Compound & Symmetry & Case & Method & Surface energy [J/m2] \\
\hline
Mo2Cr & I4/mmm & (110) surface, 8.7 Å film & PET-OMat-S (machine-learned potential) & 2.8 \\